First-principles data

With rev-vdW-DF2, we obtain for the band of the rock of CH2 bonded to C and N (mixed with the rock of CH3 bonded to C; rock of CH3 bonded to N; the higher in wavenumber of 2 such; one mode per cell) at the reacting site after the step N-H* + Hf(NEtMe)4 → N-Hf(NEtMe)3* + HNEtMe on α-cristobalite SiO2(101) slab bearing 4.9 NH2 per square nanometer of surface (1.6 nm² surface cell) (remark: not checked against measurements; one of several forms of this termination; the product may have lower forms) an IR band intensity per simulation cell (electric field along the surface normal) of 1.5 km/mol.
Calculations on the band of the wag of BH2 bonded to two Ge (one mode per cell) at the reacting site after the step B2H6(g) → BH3* + BH3(g) (at the two atoms of one dimer (bare Ge and bare Ge)) on otherwise H-covered Si(001)-2×1, with its top layer of Ge (2.4 nm² surface cell) with DFT (PBEsol) (remark: not checked against measurements; the product may have lower forms; rough, from few k-points) yield an IR intensity per cell summed over both in-plane directions of 22 km/mol.